AuH₃SBr₃ (Pc) by r2SCAN+rVV10 => DOS at the Fermi level (SOC included) 0.06 per eV per atom
Cr₅AgS₈ (P2₁/m) by hybrid DFT (HSE06) => theoretical VBM–CBM gap 1.34 eV
Ga₃FeLa₄O₁₂ (P-1) by hybrid DFT (HSE06) => theoretical VBM–CBM gap 3.79 eV
In₂Au₅Sr (Immm) by DFT (r2SCAN) => first-neighbor distance r(Au–In) 2.70 Å, first-neighbor distance r(Sr–Au) 3.33 Å